YPd2Zn2 (I4/mmm) was studied in r2SCAN meta-GGA, where its width of hyperbolic range equals 0.00 eV and its mean interband ε2 from 800 to 2500 nm equals 42.
Within r2SCAN meta-GGA, SrMg(CO3)2 (R-3) is found to have an electron density of states mass of 1.6 m_e, an effective density of conduction states at 300 K of 5e+19 per cm³, a distance to the next conduction band of 0.13 eV, a hole mass of 6.7 m_e, a hole density of states mass of 14 m_e and an effective density of valence states at 300 K of 1.3e+21 per cm³.
Rb2Zn2F7 (Cmmm) was studied in r2SCAN meta-GGA, where its volume equals 16 Å³ per atom.
Ba4Mn2PtO10 (Cmce) was studied in r²SCAN+U, where its mean Bader basin volume (Ba) equals 22.7 Å³, its mean Bader basin volume (Mn) equals 6.8 Å³, its mean Bader basin volume (Pt) equals 12.1 Å³ and its mean Bader basin volume (O) equals 12.9 Å³.
Within r2SCAN meta-GGA, Sr2Pd3AgSb4 (P-4m2) is found to have a states at the Fermi level per eV per atom of its element (Sr 4d) of 0.25, a states at the Fermi level per eV per atom of its element (Pd 4d) of 0.27, a states at the Fermi level per eV per atom of its element (Ag 4d) of 0.083, a states at the Fermi level per eV per atom of its element (Sb 5s) of 0.042 and a states at the Fermi level per eV per atom of its element (Sb 5p) of 0.47.
Within r²SCAN+U, Sr3YFeO6 (R-3c) is found to have a distance to the next valence band of its spin of 0.00 eV.
Within r2SCAN meta-GGA, Ta2MoMn (Pmma) is found to have an interband ε2 (3 eV) of 21 and an interband ε2 (5 eV) of 17.
Ta2ZnGa2Al3 (P-4m2) was studied in r2SCAN meta-GGA, where its mean interband ε2 from 800 to 2500 nm equals 15.